DFT results

ordered InSn₀.₅Ge₀.₅Te₂ [P2/m], silicon on the germanium site, 1-in-4 replacement
functional: DFT (LDA)
energy of substitution: 0.59 eV

BGa₄InP₆ [P3m1], germanium on the phosphorus site (site 5 of 6), 1-in-24 replacement
functional: BEEF-vdW
remark: doubtful: it includes the strain energy of another functional's geometry
energy of substitution: 1.68 eV

CGe₃Si₄ [P4̄m2], tin on the germanium site (site 1 of 2), 1-in-12 replacement
functional: DFT-HSE06
remark: doubtful: it includes the strain energy of another functional's geometry
energy of substitution: 1.09 eV

Hf3Ge2 [P4/mbm], Ti substituting for Ge, 1 in 12
functional: optB86b-vdW
remark: doubtful: it includes the strain energy of another functional's geometry
energy of substitution: 2.48 eV

In4GaAlN6 [R3], Pb substituting for In (site 2 of 2), 1 in 8
functional: DFT-PBEsol
energy of substitution: 1.83 eV

Ge₅Mo₃Si₃V [Pm], tin on the germanium site (site 1 of 5), 1-in-10 replacement
functional: DFT-HSE06
energy of substitution: 0.77 eV

AsC₂SnTa₄ [P6̄m2], hafnium on the tantalum site (site 1 of 2), 1-in-16 replacement
functional: DFT-PBEsol
energy of substitution: -0.83 eV

ordered GaTe₀.₃₇₅S₀.₆₂₅ [P1], selenium on the sulfur site (site 4 of 5), 1-in-10 replacement
functional: HSE06+D3(BJ)
remark: doubtful: the cell isn't fully relaxed
energy of substitution: 0.23 eV

CaSn2O4 [Imma], Ga substituting for Sn (6-fold site), 1 in 8
functional: rSCAN
remark: doubtful: it includes the strain energy of another functional's geometry
energy of substitution: 0.17 eV

InGa2AlSb4 [I-42m], B substituting for Al, 1 in 5
functional: DFT-r2SCAN
energy of substitution: 1.83 eV

C₄CoN₆ [Pnnm], sulfur on the nitrogen site (next to 1 C), 1-in-24 replacement
functional: DFT-HSE06
energy of substitution: 1.57 eV

MoVSn2S8 [P3m1], Br substituting for S (site 2 of 8), 1 in 32
functional: HSE06+D3(BJ)
energy of substitution: -0.28 eV

AgCl₆Mo [R3̄], tantalum on the molybdenum site, 1-in-4 replacement
functional: SevenNet-l3i5 (machine-learned potential)
energy of substitution: -3.06 eV

GeBiTe3 [P-1], As substituting for Ge, 1 in 6
functional: PET-OMat-S (machine-learned potential)
energy of substitution: 0.19 eV

Zr2InAl [I-4m2], V substituting for Zr (site 1 of 2), 1 in 18
functional: DFT-PBEsol
energy of substitution: 1.24 eV

NbWSi2C4 [P3m1], B substituting for C (next to 1 Si and 3 W), 1 in 16
functional: DFT-PBEsol
energy of substitution: 0.58 eV